Calculations on CoPO4 in I-4 with r2SCAN+U yield an enthalpy of formation of -1.89 eV atom⁻¹.